DFT results

r²SCAN gives the (001) surface of TaNb in Cmmm a specific surface energy of 2.40 J m-2.

the study of a magnetic slab (r²SCAN) predicts that Heusler Ni₂MnSb in Fm-3m, no. 225 has a surface enhancement of the magnetic moment of the most magnetic element of 0.26 μ_B.

r²SCAN+rVV10 predicts that the (001) surface of Sc4SeS2 in Cmcm has a workfunction of 3.30 eV.

HSE predicts that Cu₂In₂SeS₃ in C2, no. 5 has a volume of 22.3 Å³/atom.

r²SCAN+rVV10 gives the (023) surface of Ag2PbSe3 in Cc a specific surface energy of 0.39 J m-2.

r²SCAN predicts that the yttrium zirconium nitride YZr₃N₄ in Cmmm, no. 65 has an elastic shear modulus of 160 GPa and a Young's modulus of 392 GPa.

r²SCAN predicts that Ba24CuMo7O48 in P1 has a calculated density of 6.19 g/cm3, an energy relative to competing phases of 31 meV atom⁻¹ and a cohesive energy of 5.55 eV/atom.

the study of adsorption in BEEF-vdW (on RPBE's structures) predicts that the (100) surface plane of hafnium nickel arsenide Hf₃Ni₄As₄ in Pm, no. 6 has a BEEF-vdW ensemble uncertainty in the H adsorption energy of 0.12 eV, a BEEF-vdW ensemble uncertainty in the Cl adsorption energy of 0.14 eV and a BEEF-vdW ensemble uncertainty in the adsorption energy difference between H and Cl of 0.07 eV.

r²SCAN gives the (201) surface plane of strontium silver scandium oxide Sr₂AgScO₄ in P4/mmm, no. 123 (remark: may be polar) a specific surface energy of 0.92 J m-2.

r²SCAN gives intermetallic Co₅Ir₄ in I4/mmm, no. 139 a volume of 12.5 Å³/atom.

r²SCANh predicts that Zn₁₆Se₁₅Br in Cm, no. 8 has a volume of 23.3 Å³/atom.

r²SCAN gives intermetallic ZrAgCd in P6₃/mmc, no. 194 an elastic shear modulus of 39 GPa and a Young's modulus of 105 GPa.

r²SCAN+rVV10 predicts that In₁₅CrSe₁₆S₈ in Cm, no. 8 has a calculated VBM–CBM gap of 0.95 eV.

r²SCAN+rVV10 predicts that YScBiO in P4/nmm has a calculated density of 6.89 g/cm3, an energy relative to competing phases of 268 meV atom⁻¹, a cohesive energy of 5.42 eV/atom and a N(E_F) of 0.40 per eV per atom.

DFT-LDA gives intermetallic Zr₆CoGa₂ in P-62m, no. 189 (compare: mixture) a V_LDA of 18.60 Å³/atom, an E_form calculated within the LDA of -0.449 eV/atom and a highest LDA on-site magnetic moment of 0.00 μ_B.

r²SCAN gives CrB-type NbB in Cmcm a K_0 of 273 GPa.